First-principles data

Formula, System, Method, Remark, Result
bare Ru(0001), "surface Ru atom (bonded to H and 9 Ru; level with the adsorbate-free surface's top heavy atom; one of 2 alike) beside reacted B2H6 (split into B2H5 (on Ru) and H (on Ru)), coverage 0.99 per nm²", PBEsol ΔSCF on r2SCAN+rVV10 geometries, "its lab check passed, but had no case like this; other products may be lower", Ru 3d5/2 XPS peak position on a Fermi-referenced binding-energy scale calibrated with one measured line 279.64 eV; Ru 3d5/2 relative binding energy (substrate line set to zero) -0.35 eV
clean (110) surface of RuAl, "surface Ru atom (bonded to 6 Al and 4 Ru, and to F of the adsorbate; level with the adsorbate-free surface's top heavy atom; one of 4 alike) beside reacted NF3 (split into N (on Al and Ru) and 3 × F (on Al and Ru)), coverage 1.00 per nm²", RPBE ΔSCF on r2SCAN+rVV10 geometries, "its lab check passed, but had no case like this; its calibration, in a metal, may not carry over; other products may be lower", Ru 3d5/2 XPS peak position on a Fermi-referenced binding-energy scale calibrated with one measured line 278.51 eV